Formula, Space group, System, Method, Remark, Result
Li₄CrSbO₆, "C2, monoclinic", -, r2SCAN+U, without scattering by spins, "κ_ph,a (300 K, r2SCAN+U BTE) 4.54 W/m-K; lattice thermal conductivity along the b axis at 300 K (BTE, r2SCAN+U) 4.34 W/m-K; c-axis lattice thermal conductivity at 300 K from the Boltzmann transport equation with r2SCAN+U 3.09 W/m-K; largest principal value of the r2SCAN+U BTE lattice thermal conductivity tensor at 300 K 4.56 W/m-K; r2SCAN+U BTE mean phonon thermal conductivity at 300 K neglecting phonon-isotope scattering 3.98 W/m-K"
SnTaO₃, "C2, monoclinic", (001)-oriented surface, DFT (r2SCAN), -, surface energy γ 0.46 J/m2